Calculated properties

crystal & symmetry & system & theory & result \\
\hline
Ru$_{9}$Ir$_{5}$ & No. 156 & - & HSE06 & density of states N(E) averaged over approximately E$_{F}$ ± 0.4 eV 0.677 states/eV per atom \\
Heusler TiCu$_{2}$Al & - & Mn dopant on a Ti site, site fraction 1/8 & r²SCAN & density of states N(E) averaged over approximately E$_{F}$ ± 0.4 eV 0.371 states/eV per atom; near-E$_{F}$ spin polarization 8.33 %; total spin moment per cell 4.83 μ_B; maximum site-projected spin moment 3.969 μ_B \\
Y10In3Te3 & P-62m & neutral In-on-Y antisite (next to 2 In, 3 Te and 10 Y), 32-atom cell & HSE06 & density of states N(E) averaged over approximately E$_{F}$ ± 0.4 eV 0.570 states/eV per atom \\
SrNiCu$_{2}$ & No. 160 & neutral Cu vacancy (site 1 of 2), 32 atoms per supercell & r²SCAN & density of states N(E) averaged over approximately E$_{F}$ ± 0.4 eV 0.518 states/eV per atom \\
In$_{2}$AlTe$_{4}$ & No. 121 & neutral Al self-interstitial, 28 atoms per supercell & optB86b-vdW & density of states N(E) averaged over approximately E$_{F}$ ± 0.4 eV 0.209 states/eV per atom \\
ScIrBi & No. 216 & - & PBEsol & density of states N(E) averaged over approximately E$_{F}$ ± 0.4 eV 0.804 states/eV per atom \\
WCoPt2 & I4/mmm & Zr substituting for W, 1 in 9 & N12 & density of states N(E) averaged over approximately E$_{F}$ ± 0.4 eV 1.026 states/eV per atom; near-E$_{F}$ spin polarization -23.37 %; total spin moment per cell 4.703 μ_B; maximum site-projected spin moment 0.917 μ_B \\
Na$_{6}$CdGe$_{2}$ & No. 12 & - & HSE06 & density of states N(E) averaged over approximately E$_{F}$ ± 0.4 eV 0.095 states/eV per atom \\